With LAK, we obtain for rhombohedral LiCa<sub>2</sub>AgCl<sub>6</sub> (lithium calcium silver chloride) (R3, no. 146) (at 0.5 GPa) (remark: doubtful) a hole conductivity effective mass (directional harmonic mean) of 4.036 m0.